LaCuZnGe2 (space group I-4m2); r2SCAN; mean atomic volume: 18.8 A^3/atom
ordered Hg0.5Zn0.5Se (space group Cm), Cm chemical order, 54% hetero-pairs; PBEsol; mean atomic volume: 25.5 A^3/atom
Co7Ag (space group P-6m2); EAM (force field); mean atomic volume: 12.0 A^3/atom
Bi2InO4F (space group C2/m); PBEsol+D3(BJ); mean atomic volume: 13.7 A^3/atom